Simulation summary

Mn3As2 in C2/m by DFT-PBE (remark: doubtful: it includes the strain energy of another functional's geometry) => ΔH_f -0.14 eV per atom